{"formula": "clean Si(001)-2×1", "case": "band of the antisymmetric Si-H stretch of SiH2 bonded to C and Si (one mode per cell) at the reacting site after the step Si2H6(g) → Si2H5* + H* (at the two atoms of one dimer (bare Si and bare C)), 2.4 nm² cell", "xc": "rev-vdW-DF2", "remark": "the product may have lower forms", "mean length of the bonds involved in the stretch [Å]": 1.500}
{"formula": "alpha-cristobalite SiO₂ (101) surface carrying 4.9 × 10¹⁴ single silanols/cm²", "case": "band of the O-H stretch of hydrogen-bonded OH bonded to Si (the higher in wavenumber of 2 such; one mode per cell) at the reacting site after the step O-H* + Mo(NtBu)2(NMe2)2 → O-Mo(NtBu)2(NMe2)* + HNMe2, 1.6 nm² cell", "xc": "DFT (PBEsol)", "remark": "the product may have lower forms", "mean length of the bonds involved in the stretch [Å]": 0.992}